Calculated properties

compound & case & method & remark & result \\
\hline
gas-phase reaction InH2(OiPr) → InH + iPrOH & - & CCSD(T)//PBE0-D3(BJ) & not checked against measurements & activation enthalpy at 298 K (one step) 176.6 kJ/mol \\
gas-phase reaction InMe2(NHiPr) → InHMe2 + HN=CMe2 & - & CCSD(T)//PBE0-D3(BJ) & not checked against measurements & activation enthalpy at 298 K (one step) 121.0 kJ/mol \\
gas-phase ligand exchange between TaBr5 and SiH2Cl2 to form TaHBr4 and SiHBrCl2 & - & PBE0-D3(BJ)//ωB97X-D3(BJ) & not checked against measurements & activation enthalpy at 298 K (from separated reactants, singlet path) 52.9 kJ/mol \\
gas-phase reaction Rh(OAc)3 + H2 → RhH(OAc)2 + AcOH & - & r2SCAN-D4//PBE0-D3(BJ) & not checked against measurements; oxidative addition wasn't searched & activation enthalpy at 298 K (one step, from separated reactants) 69.4 kJ/mol \\
the gas-phase reaction SiCl(CH3)3 + Si(OSiH3)3 → Si(CH3)3 + SiCl(OSiH3)3 & second reactant: a molecular model of an E′ centre, which is a threefold Si with an unpaired electron; surface modeled: silica & ωB97M-V//ωB97X-D3(BJ) & not checked against measurements & activation enthalpy at 298 K (from separated reactants, doublet path) 57.3 kJ/mol \\
protolytic elimination of HCl from SiCl(CH3)3 + HI to form SiI(CH3)3 in the gas phase & - & PBE0-D3(BJ)//ωB97X-D3(BJ) & the same calculation in ωB97M-V missed its lab check on activation energies & activation enthalpy at 298 K (from separated reactants, singlet path) 136.3 kJ/mol \\
the gas-phase oxygen transfer MoOF4 + CO → MoF4 + CO2 & - & ωB97M-V//ωB97X-D3(BJ) & this method missed its lab check on activation energies & activation enthalpy at 298 K (from separated reactants, triplet path) 301.7 kJ/mol \\
the gas-phase oxidative addition Pt(CH2CHCH2)2 + HI → PtH(CH2CHCH2)2I & - & CCSD(T)//ωB97X-D3(BJ) & the same calculation in ωB97M-V missed its lab check on activation energies; its basis overbinds saddles with such heavy atoms, so the barrier is probably too low & activation enthalpy at 298 K (from separated reactants, singlet path) 14.4 kJ/mol \\
gas-phase reaction Al(OiPr)3 + H2O → Al(OH)(OiPr)2 + iPrOH & - & CCSD(T)//PBE0-D3(BJ) & not checked against measurements; the saddle lies below the separated products; the reactants first form a complex; the barrier from the reactants' complex may be much higher & activation enthalpy at 298 K (one step, from separated reactants) -57.8 kJ/mol \\
gas-phase reaction Al(CH3CH(CH2)CH3)2(hfac) → Al(CH3CH(CH2)CH3)(hfac)(CH3) + CH3CHCH2 & hfac: hexafluoroacetylacetonate & optB88-vdW//PBE0-D3(BJ) & the same calculation in ωB97M-V missed its lab check on main-group barriers & activation enthalpy at 298 K (one step) 199.7 kJ/mol \\
the gas-phase reaction InMe2(NEtMe) → InHMe2 + MeN=CHMe & - & ωB97M(2)//PBE0-D3(BJ) & not checked against measurements & activation enthalpy at 298 K (one step) 133.4 kJ/mol \\
the gas-phase abstraction PtCl2(CO)2 + SiH3 → PtCl(CO)2 + SiH3Cl & - & PBE0-D3(BJ)//ωB97X-D3(BJ) & the same calculation in ωB97M-V missed its lab check on activation energies; strong spin-orbit coupling is left out & activation enthalpy at 298 K (from separated reactants, doublet path) -54.6 kJ/mol \\
the gas-phase reaction RuO4 + HOSiH2OSiH2OH → RuO3(OSiH2OSiH2OH)(OH) & second reactant: a molecular model of a pair of neighbouring silanols; surface modeled: silica & r2SCAN-D4//ωB97X-D3(BJ) & not checked against measurements; a proton relay through the neighboring OH wasn't searched, and can be far lower & activation enthalpy at 298 K (from separated reactants, singlet path) 86.4 kJ/mol \\
gas-phase reaction HfI4 + NH3 → HfI3(NH2) + HI & - & ωB97M(2)//PBE0-D3(BJ) & not checked against measurements; the barrier from the reactants' complex may be much higher & activation enthalpy at 298 K (one step, from separated reactants) 78.3 kJ/mol \\
the gas-phase reaction TiCl3(NEt2) → TiCl3(NHEt) + C2H4 & - & r2SCAN-D4//PBE0-D3(BJ) & not checked against measurements & activation enthalpy at 298 K (one step) 271.1 kJ/mol \\
gas-phase reaction Sb(OiPr)3 + H2O → Sb(OH)(OiPr)2 + iPrOH & - & ωB97M(2)//PBE0-D3(BJ) & not checked against measurements; the barrier from the reactants' complex may be much higher & activation enthalpy at 298 K (one step, from separated reactants) 36.0 kJ/mol \\
gas-phase reaction Al(NEtMe)3 + H2S → Al(NEtMe)2(SH) + HNEtMe & - & PBE0-D3(BJ) & not checked against measurements; the reactants first form a complex; the barrier from the reactants' complex may be much higher & activation enthalpy at 298 K (one step, from separated reactants) -27.2 kJ/mol; activation entropy at 298 K and 1 bar (one step, from separated reactants) -157 J/(mol K) \\
gas-phase reaction BiH2Et → BiH + C2H6 & - & ωB97M(2)//PBE0-D3(BJ) & not checked against measurements; a structure keeps a stray imaginary mode; the products need a change of spin & activation enthalpy at 298 K (one step) 147.7 kJ/mol \\
the gas-phase reaction Al(N(CH3)2)2(MeCp) → Al(cyclo[C(CH2)CHCHCHCH])(N(CH3)2) + HN(CH3)2 & - & RPBE//PBE0-D3(BJ) & the same calculation in ωB97M-V missed its lab check on main-group barriers; the saddle lies below the separated products & activation enthalpy at 298 K (one step) 127.4 kJ/mol \\
protolytic elimination of C2H6 from Zn(C2H5)2 + HCOOH to form Zn(C2H5)(HCOO) in the gas phase & - & CCSD(T)//ωB97X-D3(BJ) & the same calculation in ωB97M-V missed its lab check on activation energies; its basis overbinds saddles with such heavy atoms, so the barrier is probably too low & activation enthalpy at 298 K (from separated reactants, singlet path) -3.5 kJ/mol \\
gas-phase ligand exchange between SiH2I2 and Al(C2H5)3 to form SiHI2CH2CH3 and AlH(C2H5)2 & - & r2SCAN-D4//ωB97X-D3(BJ) & not checked against measurements & activation enthalpy at 298 K (from separated reactants, singlet path) 42.7 kJ/mol \\
gas-phase reaction Ti(N(CH3)2)4 → TiH(N(CH3)2)3 + CH3NCH2 & - & rev-vdW-DF2//PBE0-D3(BJ) & the same calculation in ωB97M-V missed its lab check on main-group barriers & activation enthalpy at 298 K (one step) 186.5 kJ/mol \\
gas-phase reaction AlBr3 + H2O → AlBr2(OH) + HBr & - & r2SCAN-D4//PBE0-D3(BJ) & not checked against measurements; the saddle lies below the separated products; the reactants first form a complex; the barrier from the reactants' complex may be much higher & activation enthalpy at 298 K (one step, from separated reactants) -17.1 kJ/mol \\
formation of Cu(SiH2Cl)ClI from CuI and SiH2Cl2 by gas-phase oxidative addition & - & PBE0-D3(BJ)//ωB97X-D3(BJ) & the same calculation in ωB97M-V missed its lab check on activation energies & activation enthalpy at 298 K (from separated reactants, triplet path) 183.1 kJ/mol \\